Calculations on W2MoO9 [P4/mmm] with CHGNet 0.3.0 (machine-learned potential) yield a mean atomic volume of 14 Å³/atom.